Calculated properties

compound & symmetry & experiment & method & result \\
\hline
PbO & P42/mnm & PbO (red, P4/nmm): density 9350 kg/m³ (298 K) & r2SCAN & density 9.672 g/cm³; mean distance to the nearest neighbour 2.310 Å; lattice constant a 5.477 Å; lattice constant c 5.109 Å; mean distance from the Pb site to its 4 nearest neighbours 2.469 Å \\
RuZr$_{2}$HfN$_{4}$ & #187 & - & r2SCAN & density 9.382 g/cm³; mean distance to the nearest neighbour 2.237 Å; lattice constant a 3.145 Å; lattice constant c 10.70 Å; mean distance from the Ru site to its 6 nearest neighbours 2.230 Å \\
Ag2NaLiZn2Se4 & C222 & - & HSE06 & density 3.842 g/cm³; mean distance to the nearest neighbour 2.503 Å; lattice constant a 6.327 Å; lattice constant b 14.94 Å; lattice constant c 6.330 Å; mean distance from the Ag site to its 20 nearest neighbours 4.402 Å \\
GaAlBaTe$_{4}$ & #111 & - & HSE06 & density 4.946 g/cm³; mean distance to the nearest neighbour 2.775 Å; lattice constant a 8.608 Å; lattice constant c 6.745 Å; mean distance from Al to its 4 nearest neighbours 2.632 Å; mean distance from Ga to its 4 nearest neighbours 2.640 Å \\
Sc$_{4}$S$_{3}$ & #166 & - & r2SCAN+rVV10 & density 3.470 g/cm³; mean distance to the nearest neighbour 2.567 Å; lattice constant a 3.606 Å; lattice constant c 35.18 Å; mean distance from the S site to its 6 nearest neighbours 2.580 Å \\
ordered SrSe$_{2.5}$S$_{0.5}$ & #1 & - & r2SCAN & density 4.368 g/cm³; mean distance to the nearest neighbour 2.518 Å; lattice constant a 5.351 Å; lattice constant b 5.853 Å; lattice constant c 7.380 Å; mean distance from Se to its nearest neighbour 2.326 Å \\
Ti$_{3}$Se$_{2}$Te$_{4}$ & #164 & - & rVV10 & density 5.766 g/cm³; mean distance to the nearest neighbour 2.731 Å; lattice constant a 3.733 Å; lattice constant c 19.38 Å; mean distance from the Ti site to its 6 nearest neighbours 2.731 Å \\
GaAgSr & #44 & - & r2SCAN & density 6.035 g/cm³; mean distance to the nearest neighbour 2.888 Å; lattice constant a 4.784 Å; lattice constant b 7.672 Å; lattice constant c 7.953 Å; mean distance from the Ga site to its 4 nearest neighbours 2.743 Å \\